Calculated properties

La3Sb5V (P63/mcm, #193) by r²SCAN → near-E_F spin polarization 38.09 %, largest on-site spin moment 2.039 μ_B
Na3NiO2 (P42/mnm), spins ferromagnetic by WC → near-E_F spin polarization -98.56 %, largest on-site spin moment 0.761 μ_B
CoCu5In4 (P3m1, #156) by SOGGA (remark: doubtful) → near-E_F spin polarization -34.03 %
CuF6Pb (P-3, #147) by r²SCAN (remark: doubtful) → near-E_F spin polarization -4.89 %, E − E(R-3 ordering) 35.61 meV/atom